First-principles data

ordered Si1.5Sn0.5C (space group P3m1, no. 156) / MACE-MPA-0 (machine-learned potential) / ΔHf: 0.37 eV per atom
SnAt2 (space group R-3m, no. 166), at the lattice parameters of PbAt2 / DD-r2SCANH / calculated E_gap: 1.93 eV
Au2CoSn (space group P4/mmm, no. 123) / optB88-vdW (remark: doubtful: it includes the strain energy of another functional's geometry) / ΔHf: 0.30 eV per atom
RbAuH2S2 (space group Pm, no. 6) / r2SCAN meta-GGA (remark: doubtful) / directionally averaged hole effective mass (harmonic mean): 1.902 m_0
Al5InNP3As2 (space group Pm, no. 6) / DFT (PBEsol) / compression modulus: 83 GPa
Pd2Ge3 (space group P63/mmc, no. 194) / HSE06 hybrid DFT / ΔHf: -0.32 eV per atom
Sc3PtAu2 (space group P4/mmm, no. 123) / HSE06 hybrid DFT / minimum optical phonon frequency ω_min at the Γ point (imaginary modes negative): 53.04 1/cm
CsRbMnF5 (space group Pmmm, no. 47) / vdW-DF2 / net spin moment: 0.50 Bohr magnetons per atom
Bi2GaSbTe6 (space group Pm, no. 6), ordered Pm structure with 30% unlike-atom pairs / r2SCAN+rVV10 / density of states within about 0.4 eV of the Fermi energy: 0.171 states/eV per atom
K2CdCl4 (space group C2/m, no. 12) / DFT (PBEsol) / VRH shear modulus G: 9.21 GPa / isotropic Young's modulus in the Voigt–Reuss–Hill (VRH) scheme: 23.47 GPa / Poisson's ratio (Hill): 0.274 / polycrystalline longitudinal elastic wave velocity vl: 3.161 km/s / S-wave velocity of the polycrystalline material: 1.765 km/s
CrSCl (space group Pmmn, no. 59) / r2SCAN+rVV10 / directionally averaged hole effective mass (harmonic mean): 0.859 m_0 / maximum local spin moment: 3.039 μB
wurtzite MgTe, sheared by +5.4% between the [1-100] and [11-20] axes / WC / calculated direct band gap: 2.239 eV; vs observed: unstrained MgTe (β, wurtzite, P63mc): band gap 3.49 eV (direct)